Relaxed structures from a DFT study of the aqueous cleavage of the Si-Si bond of SiH(SiH3)2-SiH3 (a cluster model of silicon) by HF with acetic acid; 3 further explicit waters, its parts already together

They can include metastable forms and fragments. Learned potentials proposed many of the starting structures.

The reactants' complex (2 C, 1 F, 21 H, 5 O and 4 Si atoms, singlet), relaxed in B3LYP-D4 in a continuum of water:
33
pbc="F F F"
Si 0.269 -1.956 2.326
Si -0.621 -1.418 0.22
Si 0.863 -2.14 -1.447
Si -2.698 -2.471 -0.054
F -2.347 2.968 0.102
C 3.523 0.661 0.523
C 2.155 1.276 0.526
O 1.624 1.745 -0.48
O 1.576 1.262 1.709
O -1.78 0.454 -3.065
O -0.754 2.316 2.17
O -0.754 2.458 -1.572
H -0.047 -3.375 2.645
H 1.746 -1.801 2.348
H -0.319 -1.1 3.39
H -0.803 0.052 0.113
H 0.362 -1.786 -2.803
H 1.011 -3.618 -1.378
H 2.204 -1.526 -1.269
H -2.528 -3.945 0.037
H -3.292 -2.147 -1.378
H -3.653 -2.045 1.004
H 0.661 1.7 1.739
H 3.946 0.664 -0.488
H 3.458 -0.37 0.903
H 4.176 1.224 1.208
H 0.074 2.165 -1.117
H -2.203 0.821 -3.858
H -1.137 -0.188 -3.406
H -0.63 3.117 2.702
H -1.366 2.578 1.444
H -1.642 2.732 -0.67
H -1.072 1.694 -2.123
